Simulation summary

| Formula | Symmetry | System | Method | Remark | Formation energy [eV] |
|---|---|---|---|---|---|
| ordered In0.5Al0.5N | Pmn21 | neutral In on the Al site (In_Al) (site 2 of 2), 32-atom cell, μ_i = μ_i(pure element) | DFT (r2SCAN) | - | 3.03 |
| CaMg2Au2 | P4/mmm | neutral vacancy on the Mg sublattice (V_Mg), 30-atom cell, μ_i = μ_i(pure element) | AM05 | doubtful: it includes the strain energy of another functional's geometry | 0.99 |
| WSe6ICl6 | P-1 | neutral vacancy on the Se sublattice (V_Se) (site 2 of 3), 28-atom cell, μ_i = μ_i(pure element) | DFT (r2SCAN) | doubtful: it includes the strain energy of another functional's geometry | 0.32 |
| CdSn6ZnO8 | Pm | neutral Sn vacancy (site 6 of 6), 32-atom cell, from the pure elements | r2SCAN+D3(BJ) | - | 1.94 |
| AgBi3O4Br2 | Amm2 | neutral vacancy on the O sublattice (V_O), 30-atom cell, μ_i = μ_i(pure element) | DFT (r2SCAN) | - | 3.34 |
| elpasolite-type K2LiFeF6 | - | neutral native F interstitial (F_i), 30-atom cell, μ_i = μ_i(pure element) | DFT (r2SCAN) | doubtful | 1.32 |
| Zr2CoZn | P4/mmm | neutral Zn on the Co site (Zn_Co), 32-atom cell, μ_i = μ_i(pure element) | DFT-PBEsol | - | 0.13 |
| SrCa8Sb6 | R-3 | neutral Ar interstitial (Ar_i), 30-atom cell, μ_i = μ_i(pure element) | hybrid DFT (HSE06) | - | 1.31 |
| MgCd5S4Te2 | P3m1 | neutral vacancy on the Te sublattice (V_Te) (next to 1 Cd and 3 Mg), 36-atom cell, μ_i = μ_i(pure element) | hybrid DFT (HSE06) | - | 3.04 |
| Sr2CoPtN | P4/mmm | neutral Sr on the Pt site (Sr_Pt), 30-atom cell, μ_i = μ_i(pure element) | DFT (r2SCAN) | - | 2.19 |
| magnesium sulphate | Pmn21 | neutral vacancy on the O sublattice (V_O) (site 2 of 3), 24-atom cell, μ_i = μ_i(pure element) | DFT-PBEsol | - | 2.77 |
| La4MnOS6 | P63mc | neutral S vacancy (3-fold site), 24-atom cell, from the pure elements | hybrid DFT (HSE06) | not the ground state; doubtful: it includes the strain energy of another functional's geometry | 4.39 |
| BaHBr2 | P2/m | neutral O interstitial, 32-atom cell, from the pure elements | hybrid DFT (HSE06) | - | -2.71 |
| Mg3La3PdAu2 | P31m | neutral vacancy on the Au sublattice (V_Au), 54-atom cell, μ_i = μ_i(pure element) | DFT-PBEsol | - | 2.24 |
| ordered Hf0.75Ti0.25N | P4/mmm | neutral Ti on the Hf site (Ti_Hf) (site 2 of 2), 32-atom cell, μ_i = μ_i(pure element) | MACE-MPA-0 (machine-learned potential) | - | 0.15 |
| BaCuAs | P63/mmc | neutral F interstitial, 24-atom cell, from the pure elements | rMS-RPBEl | doubtful: it includes the strain energy of another functional's geometry | -3.27 |
| ordered Sr0.8Ca0.2S | I4/mmm | neutral vacancy on the S sublattice (V_S) (next to 1 Ca and 5 Sr), 30-atom cell, μ_i = μ_i(pure element) | MACE-MPA-0 (machine-learned potential) | - | 4.78 |
| HfTiO4 | P21 | neutral O vacancy (site 4 of 4), 24-atom cell, from the pure elements | DFT-PBEsol | - | 5.30 |
| Mg9In2Al | P4/mmm | neutral Mg vacancy (site 1 of 4), 48-atom cell, from the pure elements | DFT (r2SCAN) | - | 0.84 |
| MgGa2 | Fd-3m | neutral Mg vacancy, 48-atom cell, Ga-rich | DFT-PBEsol | - | 0.56 |
| Y4FeGe8 | Pmm2 | neutral native Ge interstitial (Ge_i), 26-atom cell, μ_i = μ_i(pure element) | DFT (r2SCAN) | - | 0.78 |
| Pb2Sn4S3Se3 | P3m1 | neutral S-on-Sn antisite (site 4 of 4), 36-atom cell, from the pure elements | DFT-PBEsol | - | 1.85 |
| BaInGe | P3m1 | neutral Ge on the In site (Ge_In), 27-atom cell, μ_i = μ_i(pure element) | PET-OMat-S (machine-learned potential) | - | -0.16 |
| Ni2CuAl2 | R3m | neutral Cu vacancy, 35-atom cell, from the pure elements | SevenNet-0 (machine-learned potential) | - | 1.07 |
| Sr2Au4AgGa3 | C222 | neutral Ag on the Au site (Ag_Au) (site 1 of 3), 30-atom cell, μ_i = μ_i(pure element) | DFT (r2SCAN) | - | 0.59 |
| Pd5SnTe2 | - | neutral Pd vacancy (10-fold site) in a sheet, 32-atom cell, from the pure elements | DFT (r2SCAN) | - | 1.27 |
| ordered Sc0.25In0.25Ga0.5N | C2/m | neutral vacancy on the N sublattice (V_N) (next to 3 Ga, 1 In and 2 Sc), 32-atom cell, μ_i = μ_i(pure element) | DFT-PBEsol | - | 2.77 |
| ordered Sn0.6Ge0.1Si0.3 | R3m | neutral vacancy on the Sn sublattice (V_Sn) (site 1 of 6), 30-atom cell, μ_i = μ_i(pure element) | mBEEF | doubtful: it includes the strain energy of another functional's geometry | 2.78 |
| Mg3GeSi4N8 | C2 | neutral Mg-on-Si antisite (site 2 of 3), 32-atom cell, from the pure elements | mBEEF | doubtful: it includes the strain energy of another functional's geometry | 0.20 |
| Cd2HgZn3Se6 | Cm | neutral vacancy on the Se sublattice (V_Se) (next to 2 Cd and 2 Zn), 36-atom cell, μ_i = μ_i(pure element) | rMS-RPBEl | doubtful: it includes the strain energy of another functional's geometry | 2.29 |
| LiBa4Ta3O12 | Im-3m | neutral vacancy on the Ba sublattice (V_Ba), 40-atom cell, μ_i = μ_i(pure element) | DFT-PBEsol | - | 8.85 |
| Ca4Cu | Pm-3m | neutral Ca interstitial, 40-atom cell, Cu-rich | hybrid DFT (HSE06) | doubtful: it includes the strain energy of another functional's geometry | 0.34 |